* niobium tin sulfide NbSn3S8 [R-3m, #166]: MACE-MPA-0 (machine-learned potential) elastic stiffness coefficient c44 17.56 GPa, Poisson's ratio (Voigt–Reuss–Hill average) 0.269, isotropic aggregate VP 4.104 km s⁻¹, S-wave velocity of the polycrystalline material 2.306 km s⁻¹, Debye characteristic temperature from elastic data 266.1 K